| Formula | Space group | Method | Remark | E_f [eV/atom] |
|---|---|---|---|---|
| NbSrO₃ | No. 62 | HSE06 hybrid DFT | doubtful: it includes the strain energy of another functional's geometry | -2.88 |